{"compound": "non-crystalline InGaZnO4 formed by cooling at 270 kelvin per picosecond", "system": "O atom (bonded to 1 Ga and 2 Zn; to 1 Ga and 3 Zn without the defect; 2.23 Å from the defect) at interstitial H (charge +1; as a hydroxyl; nearest metals Ga at 2.4 Å, Zn at 2.5 Å, Zn at 2.6 Å, In at 2.9 Å and Zn at 2.9 Å)", "method": "LAK on r2SCAN geometries", "remark": "such values missed their lab check; a learned potential made the glass; includes a lasting rearrangement of the glass", "quadrupole coupling C_Q of ¹⁷O [MHz]": 3.99}